Calculations on GdAu (Cmcm, #63) with DFT (r2SCAN) yield an energy width ΔE of the hyperbolic window of 0.00 eV and an average interband ε₂ between 800 and 2500 nm of 43. Calculations on HfNb2In (Imm2, #44) with DFT (r2SCAN) yield an energy width ΔE of the hyperbolic window of 0.00 eV and an average interband ε₂ between 800 and 2500 nm of 41. With r²SCAN+rVV10, we obtain for CaPtBi2 (P4/nmm, #129) an energy width ΔE of the hyperbolic window of 0.00 eV and an average interband ε₂ between 800 and 2500 nm of 40. Calculations on ZrCu6Si2 (P4/mmm) with DFT (r2SCAN) yield an energy width ΔE of the hyperbolic window of 0.00 eV and an average interband ε₂ between 800 and 2500 nm of 42. With DFT (r2SCAN), we obtain for Ce5Al (P6/mmm) an energy width ΔE of the hyperbolic window of 0.00 eV and an average interband ε₂ between 800 and 2500 nm of 62. With DFT (r2SCAN), we obtain for La2AuAl (P2_1/m, #11) an energy width ΔE of the hyperbolic window of 0.00 eV and an average interband ε₂ between 800 and 2500 nm of 36. Calculations on Mo2GeB (P6_3/mmc, #194) with DFT (r2SCAN) yield an energy width ΔE of the hyperbolic window of 0.00 eV and an average interband ε₂ between 800 and 2500 nm of 20. With r²SCAN+rVV10, we obtain for YSnBi (Cmcm, #63) an energy width ΔE of the hyperbolic window of 0.00 eV and an average interband ε₂ between 800 and 2500 nm of 30. Calculations on Ru2AuZn9 (P4/mmm, #123) with DFT (r2SCAN) yield an energy width ΔE of the hyperbolic window of 0.00 eV and an average interband ε₂ between 800 and 2500 nm of 38. Calculations on LaIrPtAl2 (P4/nmm, #129) with DFT (r2SCAN) yield an energy width ΔE of the hyperbolic window of 0.00 eV and an average interband ε₂ between 800 and 2500 nm of 33. With DFT (r2SCAN), we obtain for Y3Cu7Al2 (R-3m, #166) an energy width ΔE of the hyperbolic window of 0.00 eV and an average interband ε₂ between 800 and 2500 nm of 40. Calculations on Co2NiGe (I4/mmm) with DFT (r2SCAN) yield an energy width ΔE of the hyperbolic window of 0.00 eV and an average interband ε₂ between 800 and 2500 nm of 28.